C-substituted o-HfO2 (Pca2₁, polar) with C on 1.56% of anion sites and compensating vacancies on 1.56% of O sites, uniform P → −P switching, polar ↔ spacer layer conversion, unstressed Hf32CO62 cell / LDA (remark: not checked against measurements) / E_reversed − E_initial (dopants fixed in place): 15.0 meV per formula unit / ferroelectric polarization P_s along c, half of the total reversal 2P_s: 52.2 μC/cm²